Calculated properties

| Crystal | Space group | Method | DMC cohesive energy [eV/atom] | experimental value |
|---|---|---|---|---|
| rhombohedral boron monosulfide | - | diffusion Monte Carlo on cohesion (with LDA's fixed nodes) | 4.96 | - |
| zinc-blende AlP | F-43m | diffusion Monte Carlo on cohesion (with LDA's fixed nodes) | 4.20 | cohesive energy 4.21 eV per atom (zincblende) |
| B6As | Cmcm | diffusion Monte Carlo on cohesion (with LDA's fixed nodes) | 5.78 | - |
| tetragonal Be4P2S | P42/nmc, no. 137 | diffusion Monte Carlo on cohesion (with LDA's fixed nodes) | 3.88 | - |
| antiperovskite Mg3SbN | - | diffusion Monte Carlo on cohesion (with LDA's fixed nodes) | 3.11 | - |
| tetragonal B2AsP | I-42d, no. 122 | diffusion Monte Carlo on cohesion (with LDA's fixed nodes) | 4.92 | - |
| monoclinic Si3B22C4 | Cm, no. 8 | diffusion Monte Carlo on cohesion (with LDA's fixed nodes) | 6.13 | - |
| monoclinic BaClF5 | P21/m, no. 11 | diffusion Monte Carlo on cohesion (with LDA's fixed nodes) | 3.11 | - |
| chalcopyrite beryllium silicon nitride | - | diffusion Monte Carlo on cohesion (with LDA's fixed nodes) | 5.83 | - |
| cubic zirconium oxide sulfide | - | diffusion Monte Carlo on cohesion (with LDA's fixed nodes) | 6.69 | - |
| AlB3C3 | Pnma | diffusion Monte Carlo on cohesion (with LDA's fixed nodes) | 6.37 | - |
| chalcopyrite copper aluminium disulphide | - | diffusion Monte Carlo on cohesion (with LDA's fixed nodes) | 4.11 | - |
| CaTe | P63/mmc | diffusion Monte Carlo on cohesion (with LDA's fixed nodes) | 4.08 | CaTe (Fm-3m): cohesive energy 662 kJ/mol (heats of formation) |
| orthorhombic potassium cyanide | Pmmn, no. 59 | diffusion Monte Carlo on cohesion (with LDA's fixed nodes) | 4.85 | - |
| orthorhombic LiB2C5N | Imm2, no. 44 | diffusion Monte Carlo on cohesion (with LDA's fixed nodes) | 6.68 | - |
| LiZrON | Cmcm | diffusion Monte Carlo on cohesion (with LDA's fixed nodes) | 6.15 | - |
| B1 barium monosulfide | - | diffusion Monte Carlo on cohesion (with LDA's fixed nodes) | 4.82 | cohesive energy 217.6 kcal/mol (experimental atomization energy per formula unit) |
| alpha-aluminium trifluoride | R-3c, no. 167 | diffusion Monte Carlo on cohesion (with LDA's fixed nodes) | 5.46 | cohesive energy 2067.5 kJ/mol (298.15 K, enthalpy of atomisation at 298 K) |
| rhombohedral lithium antimony hexafluoride | R-3, no. 148 | diffusion Monte Carlo on cohesion (with LDA's fixed nodes) | 4.03 | - |
| rhombohedral MgAl10O16 | R3m, no. 160 | diffusion Monte Carlo on cohesion (with LDA's fixed nodes) | 6.34 | - |
| tetragonal strontium dibromide | P42/mnm, no. 136 | diffusion Monte Carlo on cohesion (with LDA's fixed nodes) | 3.92 | SrBr2 (P4/n): cohesive energy 3.83 eV per atom (heats of formation) |
| BaSe3 | P-421m | diffusion Monte Carlo on cohesion (with LDA's fixed nodes) | 3.67 | - |
| Sb2O3 | P212121 | diffusion Monte Carlo on cohesion (with LDA's fixed nodes) | 4.10 | Sb2O3 (phase not stated): cohesive energy 4.14 eV per atom (heats of formation) |
| triclinic HI2O5F | P1, no. 1 | diffusion Monte Carlo on cohesion (with LDA's fixed nodes) | 2.58 | - |